Compound, Space group, Functional, Electron band mass [m₀]
AgRbS, P63/mmc, PBEsol+D3(BJ), 0.11